Calculated properties

Y₅Rh₂Ag in Fmmm, No. 69, Mg incorporated on the Ag sublattice, substitution level 1/4 by PBEsol → N(E) within ~0.4 eV of EF 0.932 states/eV per atom